Calculated properties

| Formula | Symmetry | Functional | Volume per atom [A^3/atom] |
|---|---|---|---|
| GaN₂Sc | R3̄m, No. 166 | r2SCAN meta-GGA | 10.4 |